Bi5Sb3Se12 in Pm, No. 6 by MACE-MPA-0+D3(BJ) (machine-learned potential) → Hill shear modulus 13.75 GPa, Hill Young's modulus EH 36.37 GPa, ν_VRH 0.323, longitudinal sound speed in the polycrystalline material 2.728 km s⁻¹, vt (polycrystal) 1.395 km s⁻¹, ΘD (elastic) 153.7 K
In3AuSn in Cm, +1.2% biaxial strain in the (001) plane by DFT (PBEsol) → electronic density of states near the Fermi level (within about 0.2 eV) 0.380 states/eV per atom, half-trace of the in-plane stress tensor (compression negative) 1.148 GPa
Cu4SSe in Amm2, No. 38 by DFT (PBE) → mass density 5.692 g/cm³, avg. NN distance rNN 2.266 Å, cell length a 7.246 Å, b-axis lattice constant 4.034 Å, lattice parameter c 7.290 Å, first-shell ⟨d⟩ at the Cu site 2.429 Å
Pb4SSeTe2 in Pmm2 by r2SCAN meta-GGA → longest Se bond length in the first coordination shell 3.180 Å